With DFT (r2SCAN), we obtain for C15 Co2Sc (remark: without LO-TO splitting) a top zone-centre optical mode of 321 cm⁻¹.